Calculations on a Zn atom (bonded to 4 O at 1.88 to 1.99 Å) in underdense amorphous InGaZnO₄ of density 5.24 g/cm³ (defect-free, quenched sample 1) with LAK on r2SCAN geometries (remark: such values missed their lab check; a learned potential made the glass) yield a nuclear quadrupole coupling constant C_Q of ⁶⁷Zn of -21.9 MHz.